manganese diffusion in the Cu lattice | rev-vdW-DF2 (remark: the same calculation in r2SCAN missed its lab check) | diffusion barrier of the Mn_CuV_Cu pair 0.69 eV
Mn diffusion along the coherent interface of Cu(111) with two sheets of h-BN, matched at 1:1 surface cells, rotated by 0°, BN strained by 0.7% and 0.7% | rev-vdW-DF2 (remark: the same calculation in r2SCAN missed its lab check; an idealized interface) | Em of the Mn–vacancy complex on Cu sites, ∥ [-101] 0.66 eV | Em of the Mn–vacancy complex on Cu sites, ∥ [1-21] 0.66 eV | energy barrier for Mn interstitial or interstitialcy migration along [-101] 0.45 eV | energy barrier for Mn interstitial or interstitialcy migration along [1-21] 0.45 eV